Simulation summary

| Compound | Theory | Remark | log10 k_b (s⁻¹ per site, unit coverages) at 300 °C |
|---|---|---|---|
| Al(C₂H₅)₂ + RhF₆ → Al(C₂H₅)₂F + RhF₅ reaction with all species adsorbed on Al/Rh-terminated RhAl(110) | harmonic transition-state theory on optB88-vdW//rev-vdW-DF2 | the same calculation in rev-vdW-DF2 missed its lab check on barriers; only an estimate, as no saddle converged | -25.0 |